{"compound": "ordered Zr0.2Ti0.8", "space_group": "I4/m", "method": "DFT (r2SCAN)", "Bader volume averaged over Zr sites [Å³]": 22.9, "Bader volume averaged over Ti sites [Å³]": 17.2}
{"compound": "TaFeRu2", "space_group": "P4/mmm", "system": "99Ru Mössbauer parameters", "method": "DFT (r2SCAN)", "Ru Mössbauer shift δ (w.r.t. Ru metal) [mm/s]": -0.13, "eQV_zz(Ru) [mm/s]": -0.23, "electric field gradient V_zz at Ru [×10²¹ V/m²]": -3.01, "Ru-site field-gradient asymmetry parameter": 0.00}
{"compound": "Mo3Ir", "space_group": "Pm-3n", "method": "DFT (r2SCAN)", "second-order elastic constant C11 [GPa]": 538, "second-order elastic constant C12 [GPa]": 180, "second-order elastic constant C44 [GPa]": 88.7}
{"compound": "Ti5NbC5", "space_group": "C2/m", "method": "DFT (r2SCAN)", "second-order elastic constant C44 [GPa]": 149, "second-order elastic constant C55 [GPa]": 169, "second-order elastic constant C66 [GPa]": 153, "second-order elastic constant C15 [GPa]": -8.7, "second-order elastic constant C25 [GPa]": 2.3, "second-order elastic constant C35 [GPa]": 7.1}